HSE06 hybrid DFT run on orthorhombic SrBi2Ta2O9 (#36), point defect Hf_Sr finished: distance between Hf and its nearest neighbor O in the +2 charge state = 2.11 Å, Δr(Hf) from the lattice site, q = +2 = 0.32 Å